DFT results

wet-etch step in which aqueous F⁻ together with NH<sub>4</sub>⁺ breaks the Si-O bond of Si(OSiH<sub>3</sub>)F<sub>2</sub>-OSiH<sub>3</sub> (cluster model for SiO<sub>2</sub>), 3 additional explicit water molecules, 1 M preassociated etchant, associative pathway by ωB97M-V/SMD//B3LYP-D4 (remark: this method missed its lab check) → ΔE(IM3, adduct) relative to separated reactants -54.9 kJ/mol, electronic energy of the adduct formed as the fourth intermediate, taking the reactants at infinite separation as zero -55.4 kJ/mol, ΔE<sub>el</sub>(separated reactants → TS4, Si–O scission) -50.4 kJ/mol, electronic energy of the post-reactive complex measured from the reactants at infinite separation -79.7 kJ/mol
CH3CH(CH2)NC(CH3)NCH(CH3)CH3 adsorbed on Co(0001) by r2SCAN+rVV10//rev-vdW-DF2 (remark: the same calculation in rev-vdW-DF2 missed its lab check) → formation energy referenced to gas-phase CH<sub>4</sub>, NH<sub>3</sub> and H<sub>2</sub> 6.35 eV
gaseous SiFClBrI⁻, doublet, anion of: bromochlorofluoroiodosilane by ωB97X-D3(BJ) → Hirshfeld charge q(Si) 0.17 e, Hirshfeld charge q(F) -0.24 e, Hirshfeld charge q(Cl) -0.23 e, Hirshfeld charge q(Br) -0.33 e, Hirshfeld charge q(I) -0.38 e, Hirshfeld atomic spin population of silicon 0.43
atomic Br adsorbed on Mo(110) by detailed balance with unit sticking on r2SCAN+rVV10//rev-vdW-DF2 (remark: the same calculation in rev-vdW-DF2 missed its lab check on binding energies) → log10 of the desorption rate constant in s⁻¹ at 200 °C -30.4, log10 of the desorption rate constant in s⁻¹ at 300 °C -22.6, log10 of the desorption rate constant in s⁻¹ at 400 °C -17.1
reaction TaCp(CO)4* → Ta(CO)4* + (Cp)* on Al-terminated Al3Ta(110) by RPBE//rev-vdW-DF2 → E<sub>TS</sub> relative to the gas-phase reactant 1.69 eV
two-atom system of uncharged V and Tc in free space, lowest-energy electronic solution found, classical scattering integral over the repulsive part of the pair potential, Tc impact on V at rest, energy as E<sub>lab</sub> by scalar-relativistic r2SCAN (remark: not checked against measurements) → cross-section for nuclear stopping at an energy of 292 eV 460 eV Å², cross-section for nuclear stopping at an energy of 877 eV 915 eV Å², cross-section for nuclear stopping at an energy of 2922 eV 1760 eV Å², cross-section for nuclear stopping at an energy of 8766 eV 2720 eV Å²
gas-phase reaction Al(N(CH3)2)2(Me-amd) → Al(CH3NC(CH2)NCH3)(N(CH3)2) + HN(CH3)2, Me-amd: N,N'-dimethylacetamidinate by CCSD(T)//PBE0-D3(BJ) (remark: the same calculation in ωB97M-V missed its lab check on main-group barriers; the saddle lies below the separated products) → activation enthalpy at 298 K (one step) 170.0 kJ/mol
1L-SnSe<sub>2</sub> on polar 1L-Ga<sub>2</sub>Se<sub>3</sub> (α-In<sub>2</sub>Se<sub>3</sub> type), 1×1 stacked on 1×1, lattice mismatch accommodated by straining the polar layer, when its dipole moment, initially directed away from SnSe<sub>2</sub>, is reversed by rev-vdW-DF2 with spin-orbit coupling (remark: not checked against measurements; rough, as the gap is nearly or fully closed) → change in the SnSe<sub>2</sub> conduction band edge measured from the polar layer's conduction band edge -1.120 eV, change in the average electrostatic potential at the SnSe<sub>2</sub> atoms relative to that at the polar-layer atoms 0.795 V
reaction Co(CO)3(NO)(g) + 9/2 SiH2Cl2(g) → CoSi2(s) + 5/2 SiCl2(g) + 3 CO(g) + 4 HCl(g) + NH3(g) + H2O(g) by r2SCAN+rVV10//rev-vdW-DF2 (remark: this method missed its lab check, putting depositions too far uphill) → electronic energy of reaction 5.23 eV, Gibbs free energy change at 200 °C for gaseous reactants and products each at 1 bar 1.37 eV, Gibbs free energy change at 300 °C for gaseous reactants and products each at 1 bar 0.56 eV, Gibbs free energy change at 400 °C for gaseous reactants and products each at 1 bar -0.24 eV
amorphous In-Ga-Zn oxide (In:Ga:Zn = 2:1:1), In atom (neighbours O at 2.13, 2.16, 2.16, 2.19, 2.22 and 2.27 Å; nearest metal In at 3.08 Å; 3.82 Å from the defect) at an O vacancy (charge +1; the missing O was bonded to 2 In and 2 Zn; nearest metals Zn at 2.2 Å, In at 2.2 Å, In at 2.3 Å, Zn at 2.5 Å and Zn at 3.5 Å) by LAK on r2SCAN geometries (remark: a learned potential made the glass; it may ionize in a larger cell; this form is never the stable one in HSE06) → integrated s spin density within the atom's PAW sphere 0.003 electrons, p component of the local spin magnetization in the PAW sphere -0.001 electrons, d-orbital spin population in the atom's PAW sphere 0.000 electrons
aluminum nitride, N-site O, defect charge +1, concentration 1e20 cm⁻³, carrier-phonon scattering not included by PBEsol (partly with r2SCAN force constants) + T-matrix and Boltzmann transport (remark: the same calculation in r2SCAN missed its lab check on dopants that give free carriers; the defect's scattering is probably a little low) → mean phonon-defect scattering rate τ⁻¹ at a frequency of 2 THz 0.034 ns⁻¹, mean phonon-defect scattering rate τ⁻¹ at a frequency of 3 THz 0.20 ns⁻¹, mean phonon-defect scattering rate τ⁻¹ at a frequency of 4 THz 0.68 ns⁻¹, mean phonon-defect scattering rate τ⁻¹ at a frequency of 6 THz 5.1 ns⁻¹, mean phonon-defect scattering rate τ⁻¹ at a frequency of 8 THz 22 ns⁻¹, mean phonon-defect scattering rate τ⁻¹ at a frequency of 12 THz 26 ns⁻¹
gaseous GaMe2(SMe2), name: (dimethyl sulfide)dimethylgallium by ωB97M-V//ωB97X-D3(BJ) (remark: not checked against measurements) → adiabatic electron affinity (anion is a weakly bound complex of fragments) 0.77 eV
amorphous In-Zn-O with In:Zn = 1:3, O atom (bonded to 4 Zn; 3.94 Å from the defect) at interstitial H (charge +1; as a hydroxyl; nearest metals Zn at 2.4 Å, Zn at 2.5 Å, Zn at 2.5 Å, Zn at 2.5 Å and In at 2.6 Å) by r2SCAN (remark: not checked against measurements; a learned potential made the glass; without the cell's charged background, about 0.2 eV higher per unit of positive charge; with the core hole its sign may differ) → initial-state O 1s core-level binding energy shift relative to the O average in the defect-free film 0.50 eV, O 1s BE shift (initial state only, same atom, defective minus pristine) 0.08 eV
gas-phase DI channel e⁻ + SiHFClI → 2e⁻ + SiHFI⁺ + Cl by CCSD(T)//ωB97X-D3(BJ) (remark: not checked against measurements) → thermochemical threshold E<sub>th</sub>(0 K) 12.43 eV
clean Cu(111), N atom (in NO; bonded to O, and to 3 Cu of the surface) of reacted FNO (split into F (on Cu) and NO (on Cu)), adsorption density 1.14 nm⁻² by r2SCAN+rVV10 (remark: other products may be lower) → bonded N–O distance 1.20 Å, closest N–Cu contact distance to the surface 1.96 Å, d<sub>max</sub>(N–Cu) to the surface 2.00 Å, height above the topmost non-hydrogen atom of the adsorbate-free surface 1.3 Å
NH3 adsorbed on Ru(0001) precovered with 1.3 dmpd per nm², 1.59 nm² cell, dmpd: 2,4-dimethylpentadienyl by RPBE//rev-vdW-DF2 (remark: the same calculation in rev-vdW-DF2 missed its lab check on clean surfaces; the clean surface's cell may differ in width) → adsorption energy penalty vs. the clean surface (positive = weaker binding) 0.35 eV
reaction NH* → H* + N* on Sc/Si-terminated ScSi(010) (axes c < a < b) by harmonic transition-state theory on RPBE//rev-vdW-DF2 → log₁₀(k_−1/s⁻¹), reverse step, per site with θ = 1 for each reacting adsorbate, T = 300 °C 2.2
a free-standing (01-11) film of 6 cation layers cut from hexagonal (P-3m1) La2O3, indexed on a 3.9 × 3.9 × 6.1 Å cell, 2×1 cell, with 5 H2O taken up on each face per 55 Å² cell by r2SCAN on r2SCAN+rVV10 geometries (remark: not checked against measurements; sensitive to the arrangement of H) → magnitude of the vacuum potential step across the slab 0.00 eV
the reaction Ta(HN(CH3)2)N* → TaN* + HN(CH3)2* on N-terminated ε-TaN(10-11) by r2SCAN+rVV10//rev-vdW-DF2 (remark: this method puts whole depositions too far uphill) → reaction energy with each species adsorbed separately -0.12 eV
H_i in a-In-Ga-Zn-O (In:Ga:Zn = 1:1:4), mean over O sites coordinated by 1 Ga and 2 Zn by r2SCAN (remark: a learned potential made the glass; not checked against measurements) → relative site energy versus the average O site (q = +1) -0.19 eV
a-In–Ga–Zn–O with cation ratio In:Ga:Zn = 1:3:6, In atom (bonded to 5 O; 3.98 Å from the defect) at an O vacancy (charge +2; the missing O was bonded to 4 Zn; nearest metals Zn at 2.2 Å, Zn at 2.3 Å, Zn at 2.5 Å, Zn at 2.6 Å and Zn at 2.7 Å) by r2SCAN (remark: such values missed their lab check, which had only other elements; a learned potential made the glass) → C_Q(¹¹⁵In) -267 MHz, asymmetry parameter η of the electric field gradient tensor 0.68
the gas-phase dissociation PH2Me → PHMe + H by ωB97M-V//ωB97X-D3(BJ) (remark: not checked against measurements) → bond dissociation energy D_0 3.44 eV
CH3 adsorbed on Si-terminated MnP-type RhSi(011) (axes b < a < c) by RPBE//rev-vdW-DF2 (remark: the same calculation in rev-vdW-DF2 missed its lab check on binding energies) → harmonic Gibbs free energy of adsorption at 10 Pa and 200 °C -1.04 eV, harmonic Gibbs free energy of adsorption at 10 Pa and 300 °C -0.81 eV, harmonic Gibbs free energy of adsorption at 10 Pa and 400 °C -0.58 eV
unsupported c-ZrO<sub>2</sub>(111) film (P-43m, 3 cation layers), bare slab, symmetry preserved by r2SCAN on r2SCAN+rVV10 geometries (remark: not checked against measurements; keeps its phase only while its symmetry is held) → E<sub>surf</sub> (mean of both faces) 1.16 J m⁻², energy with respect to the bulk monoclinic (P21/c) phase 657.5 meV per cation, magnitude of the vacuum potential step across the slab 0.05 eV